First-principles data

zinc-blende indium phosphide, (Si(In) + Be(In)) complex, charge 0, atom: Be with 4 P at 2.22 to 2.37 Å, part of the defect | r2SCAN ΔSCF (remark: such values missed their lab check, which had only other elements; one k-point can split like atoms by about 0.3 eV; functionals differ on Be's initial-state shifts) | initial-state part of the Be 1s shift (relative to Be on In's site at charge -1): 0.39 eV | final-state (screening) part of the Be 1s shift (relative to Be on In's site at charge -1): 0.03 eV